DFT results

At the r2SCAN meta-GGA level, AuSbS (space group P213) shows a volume of 23.0 Å³ per atom.
According to r²SCAN+rVV10, Rb3CaSn2Br9 (space group P-3m1) has a volume of 37.7 Å³ per atom.
According to r2SCAN meta-GGA, Sc₃SeS₃ (space group I4₁32) has a volume of 21.1 Å³ per atom.
At the r2SCAN meta-GGA level, BaSr₂In₄ (space group Immm) shows a volume of 35.0 Å³ per atom.
According to r²SCAN+rVV10, Ba₂Ca₂P₂S (space group I4/mmm) has a volume of 30.9 Å³ per atom.
At the r2SCAN meta-GGA level, La₂Mg₄RuAg (space group Amm2) shows a volume of 24.4 Å³ per atom.
At the r²SCAN+U level, MgFe₂SnO₆ (space group R3) shows a volume of 10.7 Å³ per atom.
According to r²SCAN+rVV10, BaPd2InSb (space group P4/nmm) has a volume of 24.3 Å³ per atom.